Q: What does PBEsol give for a neutral C vacancy (site 2 of 2) in Ge3C2 (space group Imm2) (30-atom cell, Ge-rich) (remark: doubtful: it relaxed to a cell whose proportions differ from the given one's by over 8%)?
A: The defect formation energy is 2.47 eV.

Task: estimate the SOGGA result for the neutral Ga_i defect in monoclinic GaIn5P3As3 (space group Pm) (24-atom cell, from the pure elements).
Answer: defect formation energy 1.95 eV